Simulation summary

transition-state theory with Eckart tunneling on ωB97M-V//ωB97X-D3(BJ) predicts that the gas-phase reaction Hf(CH3O)(MeCp)2(CH3) + cyclo[OSiH2OSiH2OSiH2] → Hf(OSiH2OSiH2OSiH2CH3)(CH3O)(MeCp)2 (second reactant: a molecular model of a siloxane ring of three Si; surface modeled: silica) (remark: not checked against measurements; part of the path wasn't followed, so the barrier may be higher) has a log10 of the high-pressure-limit rate constant (cm³ molecule⁻¹ s⁻¹) at 100 °C of -29.1, a log10 of the high-pressure-limit rate constant (cm³ molecule⁻¹ s⁻¹) at 200 °C of -26.5, a log10 of the high-pressure-limit rate constant (cm³ molecule⁻¹ s⁻¹) at 300 °C of -24.7 and a log10 of the high-pressure-limit rate constant (cm³ molecule⁻¹ s⁻¹) at 400 °C of -23.5.

transition-state theory with Eckart tunneling on PBE0-D3(BJ)//ωB97X-D3(BJ) gives the gas-phase abstraction MoCl4 + SiCl3 → MoCl3 + SiCl4 (remark: not checked against measurements; overstated, as the saddle lies below the reactants) a log10 of the high-pressure-limit rate constant (cm³ molecule⁻¹ s⁻¹) at 100 °C of -13.6, a log10 of the high-pressure-limit rate constant (cm³ molecule⁻¹ s⁻¹) at 200 °C of -14.0, a log10 of the high-pressure-limit rate constant (cm³ molecule⁻¹ s⁻¹) at 300 °C of -14.2 and a log10 of the high-pressure-limit rate constant (cm³ molecule⁻¹ s⁻¹) at 400 °C of -14.4.